Simulation summary

Within DFT-PBEsol, NaS3Ta in R3m (at 2 GPa) (remark: doubtful: the gap is so narrow that the bands may be crossed or inverted) is found to have a computed smallest direct gap of 1.313 eV. Within DFT-HSE06, Ag4O4PbSr in C2 (+3% biaxial strain in the (010) plane, other dimensions held) is found to have a computed smallest direct gap of 3.070 eV. Within HSE06@PBE, SnMgSiGeN4 in Cm (-1% biaxial strain in the (001) plane) is found to have a computed smallest direct gap of 2.343 eV. CSi in R-3m was studied in DFT-PBE, where its computed smallest direct gap equals 1.813 eV. In the lab, CSi (cubic, F-43m) shows a smallest direct gap of 6.0 eV (300 K).